compound & symmetry & system & method & remark & isotropic ²⁹Si hyperfine parameter A_iso [MHz] & axial component b of the ²⁹Si hyperfine tensor (A∥ = a + 2b) [MHz] \\
\hline
Si (silicon) & - & H in an interstitial position neighboring a S substitutional, charge 0, spin 1/2, about C3v symmetry, nucleus: Si with 1 S at 2.33 Å and 3 Si at 2.34 to 2.35 Å, with the most spin, mean of 3 alike & HSE06 hybrid DFT & the cell is far too small for this state; the isotropic part lacks core polarization & -32.8 & -8.08 \\
β-Si3N4 & P63/m & P on Si's site next to Ti on Si's site, charge -2, spin 1/2, about C1 symmetry, nucleus: Si with 4 N at 1.68 to 1.75 Å, 3.1 Å from the atom with the most spin, the higher in isotropic coupling's size of 2 such & PBEsol on HSE06 geometries & the isotropic part lacks core polarization & -42.8 & -1.68 \\
zinc-blende SiGe & F-43m & Ag on Si's site, an ordered alloy, charge 0, spin 1/2, about Cs symmetry, nucleus: Si with 4 Ge at 2.37 to 2.41 Å, 2.37 Å from the atom with the most spin, mean of 2 alike & HSE06 hybrid DFT & not the lowest state that a search found; not HSE06's ground state; may be spin-contaminated; sensitive to the k-mesh; rough, as it's sensitive to the k-mesh; the isotropic part lacks core polarization & -6.29 & -4.16 \\
4H-silicon carbide & P6₃mc & Cl incorporated on the C sublattice neighboring B incorporated on the Si sublattice, 4H polytype, charge +1, spin 1/2, on the hexagonal site of C and the quasi-cubic site of Si, about C1 symmetry, nucleus: Si with 4 C at 1.89 to 1.90 Å and 1 Si at 2.64 Å, 2.64 Å from the atom with the most spin & r2SCAN on HSE06 geometries & the isotropic part lacks core polarization & -20.5 & -1.18 \\
α-quartz silica & P3₂21 & Li in an interstitial position neighboring C incorporated on the O sublattice, charge 0, spin 1/2, about C1 symmetry, nucleus: Si with 3 O at 1.61 to 1.62 Å and 1 C at 1.83 Å, 1.83 Å from the atom with the most spin & r2SCAN on HSE06 geometries & the isotropic part lacks core polarization & 46.7 & -1.26 \\
orthorhombic Si₂N₂O (disilicon dinitride oxide) & Cmc2₁ & Mn incorporated on the Si sublattice, charge -2, spin 5/2, about C1 symmetry, nucleus: Si with 1 O at 1.64 Å and 3 N at 1.64 to 1.75 Å, 3.21 Å from the atom with the most spin & DD-PBE0 on HSE06 geometries & the isotropic part lacks core polarization & -3.16 & -0.44 \\
ZrSiO4 & I41/amd & La on Zr's site next to N on O's site, charge +1, spin 1/2, about C1 symmetry, nucleus: Si with 3 O at 1.59 to 1.60 Å and 1 N at 1.81 Å, 1.81 Å from the atom with the most spin & DD-PBE0 on HSE06 geometries & a lower, rearranged state exists; the isotropic part lacks core polarization & 7.34 & -2.92 \\
diamond-cubic Ge & Fd-3m & N on Ge's site next to Si on Ge's site, at the measured lattice, charge 0, spin 1/2, about Cs symmetry, nucleus: Si with 1 N at 1.80 Å and 3 Ge at 2.42 to 2.50 Å, part of the defect, 3.8 Å from the atom with the most spin & r2SCAN on HSE06 geometries & the isotropic part lacks core polarization & -0.10 & -1.02 \\
zircon-type hafnium silicate & - & missing Hf atom neighboring a Si-on-Hf antisite, charge -1, spin 1/2, about C1 symmetry, nucleus: Si with 4 O at 1.59 to 1.67 Å, part of the defect, 3.94 Å from the atom with the most spin & HSE06 hybrid DFT & the isotropic part lacks core polarization & 0.01 & -0.22 \\